According to HSE06, interstitial C near the interface of SiO2 on 4H-SiC(1-100) (1.2 Å into the amorphous SiO2 from interface 2, bonded to 1 C + 3 Si at charge +2, bonded to 4 Si at charge -2) (remark: one site in one model; includes a wider rearrangement of the stack; its rebonding leaves an atom further out short of a bond; the defect moves or rebonds away from this site; its depth differs with its charge; this method missed its lab check) has a trap energy ET − EV for the +2/+1 transition, with EV of 4H-SiC of 0.13 eV, an energy of the 4H-SiC CBM above the +2/+1 transition level of 3.00 eV, an E(+2/+1) − EV, with EV of amorphous SiO2 of 2.63 eV and an E_CBM(a-SiO2) − ε(+2/+1) of 4.84 eV.

According to TASK, interstitial C near the interface of Al2O3 on 4H-SiC(0001) (3.1 Å into the amorphous Al2O3 from interface 1, the Si face, (0001), of 4H-SiC against Al2O3, bonded to 1 Al + 2 O at charge +2, bonded to 4 Al at charge -4) (remark: one site in one model; its depth differs with its charge; the same calculation in HSE06 missed its lab check) has a trap energy ET − EV for the +2/0 transition, with EV of 4H-SiC of 0.57 eV.